First-principles data

Q: What does r²SCAN give for CdSc₂O₄ in Fd-3m, #227?
A: The ρ_calc is 4.86 g/cm³, the energy above the convex hull of competing phases is 2 meV atom⁻¹ and the cohesive energy is 6.04 eV/atom.

Q: What does r²SCAN give for MgZrO₃ in R3c, #161?
A: The ρ_calc is 4.73 g/cm³, the energy above the convex hull of competing phases is 48 meV atom⁻¹ and the cohesive energy is 6.57 eV/atom.

Task: estimate the r²SCAN result for SrB₄O₆F₂ in P-1, #2.
Answer: ρ_calc 2.77 g/cm³, energy above the convex hull of competing phases 4 meV atom⁻¹ and cohesive energy 6.45 eV/atom

Task: estimate the r²SCAN result for Ti₄Ta₂Ge₅ in Ibam, #72.
Answer: ρ_calc 8.51 g/cm³, energy above the convex hull of competing phases 46 meV atom⁻¹, cohesive energy 5.49 eV/atom and DOS at E_F 0.52 per eV per atom